Calculated properties

Calculations on B occupying an interstitial site at the CsCl-type RuAl Σ5 (210)/[001] symmetric tilt grain boundary (boundary loaded with 0.84 solute atoms per nm²) with RPBE (remark: not checked against measurements) yield a lowest segregation energy relative to the same kind of site in bulk RuAl (negative if bound) of -1.15 eV.